Simulation summary

the product complex of the gas-phase reaction MoO2(acac)2 + Si(NH2)3 → MoO(acac)2 + Si(O)(NH2)3 (doublet; second reactant: a molecular model of a K centre, which is a threefold Si with an unpaired electron; surface modeled: silicon nitride; acac: acetylacetonate) was studied in ωB97X-V, where its net Hirshfeld charge on the first reactant moiety equals -0.11 e and its total spin population on the atoms of the first reactant equals 0.98. the pre-reaction complex of the gas-phase protolysis RuCl₄ + (CH₃)₂NNH₂ → Ru(CH₃N(CH₃)NH)Cl₃ + HCl (2S+1 = 1) was studied in ωB97X-D3(BJ), where its net Hirshfeld charge on the first reactant moiety equals -0.17 e and its absolute net spin density on the first-reactant fragment equals 0.00.